## MoF$_6$ on amorphous Al$_2$O$_3$ bearing 7.2 nm⁻² F, coverage 0.90 per nm², reacted: MoOF6 (with O from the surface, on Al)
r2SCAN+rVV10 results
remark: not checked against measurements; one small patch, and a learned potential made the glass; the surface is metastable, as it has a lower form; other products may be lower
reactive adsorption energy from the gas (negative if exothermic): -2.58 eV

## BCl$_3$ on fluorinated wurtzite ZnO(10-10) with 11.9 F/nm², coverage 0.75 per nm², reacted: split into BCl2 (on O) and Cl (on Zn), 1 B-Cl bond opened
RPBE-D3//r2SCAN+rVV10 results
remark: not checked against measurements; the surface is metastable, as it has a lower form; other products may be lower
reactive adsorption energy from the gas (negative if exothermic): -1.15 eV

## Si$_2$Cl$_6$ adsorbed on W(110)-(2×1)-O with 0.5 ML O in threefold hollows, coverage 0.88 per nm², reacted: split into Si2Cl4 (on O and W) and 2 × Cl (on W), 2 Si-Cl bonds opened
r2SCAN+rVV10 results
remark: not checked against measurements; other products may be lower
reactive adsorption energy from the gas (negative if exothermic): -2.77 eV

## XeF$_2$ on Si(100)(2×1) with a single OH and a single H on each dimer, the OH groups aligned on one side of the row, coverage 0.85 per nm², reacted: split into Xe (unbound) and 2 × F (on Si), 2 Xe-F bonds opened
RPBE-D3//r2SCAN+rVV10 results
remark: not checked against measurements; other products may be lower
reactive adsorption energy from the gas (negative if exothermic): -6.60 eV

## clean TiN(100) with adsorbed GaCl$_3$, coverage 0.86 per nm², reacted: split into GaCl (on Ti) and 2 × Cl (on Ti), 2 Ga-Cl bonds opened
rev-vdW-DF2 results
remark: the same calculation in r2SCAN+rVV10 missed its lab check; counts from the monomer, though the vapour can be largely dimers; other products may be lower
reactive adsorption energy from the gas (negative if exothermic): -3.25 eV

## acetylacetone (enol) adsorbed on bare β-Ga2O3(010), coverage 0.73 per nm², reacted: split into C5H7O2 (on Ga) and H (on O), 1 O-H bond opened
ωB97M-V//r2SCAN+rVV10 results
remark: the surface is metastable, as it has a lower form; other products may be lower
reactive adsorption energy from the gas (negative if exothermic): -3.41 eV

## SOCl$_2$ bound to hydroxylated monoclinic HfO$_2$(-111), areal OH densities: terminal 2.3/nm², bridging 2.3/nm², coverage 0.76 per nm², reacted: split into SOCl (on Hf and O) and Cl (on Hf), 1 S-Cl bond opened
RPBE-D3//r2SCAN+rVV10 results
remark: not checked against measurements; other products may be lower
reactive adsorption energy from the gas (negative if exothermic): -1.89 eV

## SiH$_2$I$_2$ adsorbed on non-crystalline SiO$_2$ after drying, with strained, exposed Si atoms and 1.4 free OH per square nanometre, coverage 0.69 per nm², reacted: split into SiHI2 (on O) and H (on Si), 1 Si-H bond opened
rev-vdW-DF2//r2SCAN+rVV10 results
remark: the same calculation in r2SCAN+rVV10 missed its lab check; one small patch, and a learned potential made the glass; the surface is metastable, as it has a lower form; other products may be lower
reactive adsorption energy from the gas (negative if exothermic): -2.67 eV

## HF adsorbed on GaN(0001) with NH$_2$ on 3/4 of the top Ga atoms and NH$_3$ on the remaining 1/4, coverage 0.95 per nm², reacted: split into F (on Ga) and H (on N), 1 F-H bond opened
RPBE-D3//r2SCAN+rVV10 results
remark: not checked against measurements; the slab has an unscreened polarization field; other products may be lower
reactive adsorption energy from the gas (negative if exothermic): -1.24 eV

## InCl$_3$ adsorption complex on clean Mo(110), coverage 0.89 per nm², reacted: split into In (on Mo) and 3 × Cl (on Mo), 3 In-Cl bonds opened
r2SCAN+rVV10 results
remark: this method missed its lab check; counts from the monomer, though the vapour can be largely dimers
reactive adsorption energy from the gas (negative if exothermic): -6.41 eV

## SiH$_2$Cl$_2$ adsorbed on the amorphous InGaZnO$_4$ surface carrying 6.9 OH per square nanometre, coverage 0.86 per nm², reacted: split into SiH2Cl (on O) and Cl (on Ga), 1 Si-Cl bond opened
r2SCAN+rVV10 results
remark: not checked against measurements; one small patch, and a learned potential made the glass; the surface is metastable, as it has a lower form; other products may be lower
reactive adsorption energy from the gas (negative if exothermic): -2.19 eV

## SiHCl$_3$ adsorption complex on clean Ir(111), coverage 0.98 per nm², reacted: split into SiCl2 (on Ir), H (on Ir) and Cl (on Ir), 1 Si-H and 1 Si-Cl bonds opened
rev-vdW-DF2 results
remark: the same calculation in r2SCAN+rVV10 missed its lab check; other products may be lower
reactive adsorption energy from the gas (negative if exothermic): -2.38 eV

## clean GaAs(110) with adsorbed SiH$_2$Cl$_2$, coverage 0.74 per nm², reacted: split into SiH2Cl (on As) and Cl (on Ga), 1 Si-Cl bond opened
RPBE-D3//r2SCAN+rVV10 results
remark: the same calculation in r2SCAN+rVV10 missed its lab check; other products may be lower
reactive adsorption energy from the gas (negative if exothermic): -1.00 eV

## O atom adsorbed on H-terminated Ru(0001) (one H per fcc hollow), coverage 0.99 per nm², reacted: OH (with H from the surface, on Ru)
vdW-DF2 results
remark: not checked against measurements; other products may be lower
reactive adsorption energy from the gas (negative if exothermic): -4.73 eV

## N2O adsorbed on bare NiAl(110), coverage 1.08 per nm², reacted: split into N2 (on Ni) and O (on Al and Ni), 1 N-O bond opened
r2SCAN+rVV10 results
remark: this method missed its lab check; other products may be lower
reactive adsorption energy from the gas (negative if exothermic): -4.01 eV

## HF on the (0001) face of β-Si$_3$N$_4$ with surface densities of 6.0 nm⁻² Cl and 6.0 nm⁻² NH, coverage 0.67 per nm², reacted: split into F (on Si) and HCl (with Cl from the surface, unbound), 1 F-H bond opened
rev-vdW-DF2//r2SCAN+rVV10 results
remark: not checked against measurements; other products may be lower
reactive adsorption energy from the gas (negative if exothermic): -0.75 eV